Calculated properties

* Mg at the Cu(111)/B1-TaN(111) CSL interface (Ta termination), one solute atom per 0.72 nm², matched at 13:9 surface cells, rotated by 13.9°, TaN strained by -2.3% and -2.3%: DFT-PBEsol (remark: not checked against measurements; an idealized interface, with no sites tried inside the TaN; the partner has distorted) segregation energy from a substitutional site in bulk Cu (negative if bound) (most stable site) -0.14 eV
* Ca-doped Σ3 (111)[11̄0] symmetric tilt grain boundary of fcc Cu, one solute atom per 0.66 nm²: DFT-r2SCAN (remark: this method missed its lab check) segregation energy from a substitutional site in bulk Cu (negative if bound) (most stable site) 0.05 eV